DFT results

PtSbSe (P3m1) by r2SCAN meta-GGA -> N(E_F) with SOC 0.40 per eV per atom
Bi₂CuSnS₅ (Cmc2₁) by r2SCAN meta-GGA -> N(E_F) with SOC 0.35 per eV per atom